Simulation summary

We ran ωB97M-V//r2SCAN+rVV10 on the ligand transfer Cl* + HCOOH → HCOO* + HCl, which hands HCOO to a top Ga atom (originally bonded to 3 N and 2 Cl) on GaN(0001) with Cl at three quarters of a monolayer relative to the top Ga layer (1.05 nm² cell) (remark: r2SCAN+rVV10 missed its lab check on barriers; a higher saddle may lie on the way; the polar slab has an unscreened field) and found that its activation barrier relative to the adsorbed state is 1.41 eV and its TS energy relative to separated reactants is 0.54 eV.